DFT results

compound; symmetry; method; ΔEf [eV per atom]
ScTiGe; P4/nmm; PBEsol; -0.77
tetragonal LiMnAl2; #123; r²SCAN; -0.21